DFT results

Crystal	Symmetry	Case	Method	Remark	Result
hydroxylated α-quartz SiO2(0001) (9.7 geminal silanols/nm²)	-	etch step (*O)2SiF2 + PF3(g) → (*O)SiF3 + *OPF2 (PF3 breaking the Si-O back bond), 1.44 nm² supercell	transition-state theory on HSE06-D3(BJ)//r2SCAN+rVV10	r2SCAN+rVV10 missed its lab check on barriers	log10 reaction rate (s⁻¹ per free site, from gas, 1 Torr, 25 °C) -52.5; log10 reaction rate (s⁻¹ per free site, from gas, 1 Torr, 250 °C) -29.8; log10 reaction rate (s⁻¹ per free site, from gas, 1 Torr, 600 °C) -17.5; log10(k/s⁻¹) for barrier crossing from the adsorbed state at 25 °C -44.9; log10(k/s⁻¹) for barrier crossing from the adsorbed state at 250 °C -21.1
HCHO(ads) → CH2(ads) + O(ads) on Si-terminated Mo3Si(110)	-	-	harmonic transition-state theory on r2SCAN+rVV10//rev-vdW-DF2	the same calculation in rev-vdW-DF2 missed its lab check on barriers	log₁₀ of the forward rate constant k_f (s⁻¹) at 200 °C 5.9; log₁₀ of the forward rate constant k_f (s⁻¹) at 300 °C 7.2; log₁₀ of the forward rate constant k_f (s⁻¹) at 400 °C 8.1; log10(k_rev/s⁻¹) at 300 °C, per site at unit coverages -0.6; log10 of the reaction probability per gas-surface collision at 300 °C 0.0
ordered Sc0.125Al0.875N	Cm, #8	Y replacing Sc (Y(Sc)), ordered phase of the alloy	r2SCAN with HSE06 band edges	-	highest stable charge state 1 e; lowest stable defect charge state 0.00 e
an O vacancy near the interface of amorphous SiO2 on amorphous InGaZnO4 (model 2)	-	6.4 Å into the amorphous InGaZnO4 from interface 2, total charge +2, reaction: H in the O vacancy + H on a nearby anion → the vacancy + H2	r2SCAN + transition-state theory with a kT/h prefactor	one path at one site in one model; an end point may not be fully relaxed; not checked against measurements	log10 of the forward rate constant (s⁻¹) from the ZPE-corrected barrier at 125 °C -0.6; log10 of the forward rate constant (s⁻¹) from the ZPE-corrected barrier at 400 °C 5.1; log10(k_reverse [s⁻¹]) at 125 °C, incl. ZPE 8.5; log10(k_reverse [s⁻¹]) at 400 °C, incl. ZPE 10.5
gaseous GeCl(OMe)⁻	-	doublet, anion of: chloro(methoxo)germanium	ωB97X-D3(BJ)	-	Ge Hirshfeld charge -0.18 e; Cl Hirshfeld charge -0.42 e; net Hirshfeld charge on the methoxide ligand -0.40 e; Hirshfeld atomic spin population of germanium 0.84; Hirshfeld atomic spin population of chlorine 0.06; Hirshfeld spin population of the methoxide ligand 0.09
aqueous-phase scission of the yttrium–oxygen bond in YCl2(H2O)-OY(OH)2(H2O) (a molecular model for Y2O3) by HCl	-	microsolvated by 3 additional H2O, c(preassociated etchant) = 1 mol/L, entering ligand first adds to the metal center	PBE0-D3(BJ)/SMD//B3LYP-D4	this method missed its lab check; the metal has fewer neighbors than in many solids, so may react far more easily than its film; the metal may hold too few waters; ωB97M-V's barriers on metals are below measured ones; forms with a further bridge, which can be much lower, were left out	Gibbs free energy of activation ΔG‡ at 25 °C for the greatest climb from the reactants or any previously reached minimum 54.3 kJ mol⁻¹; base-10 logarithm of the per-bond Eyring rate in s⁻¹ at 25 °C and a pre-associated etchant concentration of 1 mol L⁻¹ 3.3
the aqueous cleavage of the Si-Si bond of SiH(SiH3)2-SiH3 (a cluster model of silicon) by OH⁻ with N(CH3)4⁺	-	3 further explicit waters, etchant at 1 mol/L, its parts already together, associative path	r2SCAN-D4/SMD//B3LYP-D4	this method missed its lab check; in ωB97M-V/SMD it lies below a neighboring minimum, so is no barrier from that side	free energy of the third activated complex (H transfer) relative to the sum of the individual reactant free energies at 25 °C 36.4 kJ mol⁻¹
ZrSi2	Cmcm, #63	0.2 atomic percent excess silicon	r2SCAN + transition-state theory with r2SCAN vibrations	this method missed its lab check on diffusion in compounds; a lower path may exist	E_a of the net-transport (non-tracer) diffusivity of Zr along b at 300 °C 4.95 eV; log10 of the mass-transport (non-tracer) diffusion coefficient of Zr along the b axis in cm²/s at 100 °C -69.9; log10 of the mass-transport (non-tracer) diffusion coefficient of Zr along the b axis in cm²/s at 300 °C -46.5; log10 of the mass-transport (non-tracer) diffusion coefficient of Zr along the b axis in cm²/s at 400 °C -40.0; pre-exponential factor of the net-transport (non-tracer) diffusion coefficient of Zr along the b axis 0.001 cm²/s; b-axis diffusion activation volume of Zr for net transport, not tracer diffusion 0.36 atomic volumes